Computed values

Compound & Space group & Case & Theory & Remark & Result \\
\hline
tetragonal SmCo4B4 & P4_2/n & neutral Sm-site vacancy, under samarium-rich conditions & r2SCAN & - & defect formation energy without geometry optimisation 4.40 eV; net magnetic moment change without the 4f contribution 0.0 μ_B \\
rhombohedral Co3Sb4O6F6 (10-11) surface & R3 & Sb termination above O (out of OF) and OF, from the bulk band edges & HSE06 & - & conduction band minimum below the vacuum level 2.49 eV \\
orthorhombic NaCdSb (100) surface & Pnma & Na termination above Cd, from the bulk band edges & HSE06 & - & valence band maximum below the vacuum level 2.98 eV \\
tetragonal EuIrSi3 (100) surface & I4mm & EuIrSi3 termination above EuIrSi3 & r2SCAN & - & on-site magnetic moment μ of the outermost Eu atoms 6.78 μ_B \\
Cu2CdSiTe2Se2 & Fmm2 & (111) surface, ending in half a plane of Cd over Se, from the bulk band edges & r2SCAN+rVV10 & - & valence band maximum below the vacuum level 5.10 eV \\
rock-salt HfN & Fm-3m & (111) surface, ending in half a plane of Hf over N & r2SCAN & - & outward displacement of the outermost Hf atoms relative to the slab centre -0.20 Å \\
Li4GeO4 & Cmcm & Al on Ge's site & r2SCAN with HSE06 band edges & further charges may be stable & PL FWHM (300 K, electron capture, initial charge 0) 0.75 eV \\
xenotime-type HoAsO4 & - & interstitial H & r2SCAN with HSE06 band edges & 4f levels left out & (-/+) thermodynamic transition level above the valence band edge 4.11 eV; (-/+) thermodynamic transition level below the conduction band edge 1.96 eV \\
cubic NiCu7 & Fm-3m & neutral Ni-site vacancy, under nickel-rich conditions & r2SCAN & - & formation energy 1.27 eV \\
CsHgGeSe3 & C2/m & - & r2SCAN+rVV10 & - & Ge–Se nearest-neighbor distance 2.31 Å; Hg–Se nearest-neighbor distance 2.52 Å; Cs–Se nearest-neighbor distance 3.50 Å \\
monoclinic ordered SiSe1.5S0.5 & Cm & interstitial H & HSE06 & - & (-/+) thermodynamic transition level above the valence band edge 1.80 eV; (-/+) thermodynamic transition level below the conduction band edge 1.09 eV \\
rocksalt MgO & - & Mg-site vacancy & HSE06 & shallow levels aren't counted & maximum stable charge 2 e; lowest stable net charge -2 e \\
3R-MoTe2 & - & interstitial H, under the most favorable growth conditions for the defect & r2SCAN+rVV10 with HSE06 band edges & further charges may be stable & energy of defect formation with the Fermi level at the gap centre 1.07 eV \\
monoclinic P2Se & P2_1/m & - & r2SCAN+rVV10 & - & closest P–P contact distance 2.25 Å; P–Se nearest-neighbor distance 2.32 Å \\
columbite MgNb2O6 (100) surface & - & a half layer of Mg termination above O & r2SCAN & - & specific surface energy 1.40 J m⁻² \\
trigonal Zr6CO (10-10) surface & P-31c & Zr4C termination above Zr4C & r2SCAN & - & electron work function 3.00 eV \\